Si(111), with one Cl on each top Si atom, etch step H(g) → H (on the site's own Si), with the surface's Si-Si (the named bond) parted (the first reaction of H• near the Si-Si back bond of (*Si)2SiCl2; once the site has reacted with 1 Cl2), 1.15 nm² cell by r2SCAN+rVV10 (remark: an adsorbed atom starts beneath the surface; includes the strain of a crowded layer) → Si-H distance at the transition state (a bond that the reaction forms) 2.71 Å, lower bound on the transition state's imaginary frequency 273 cm-1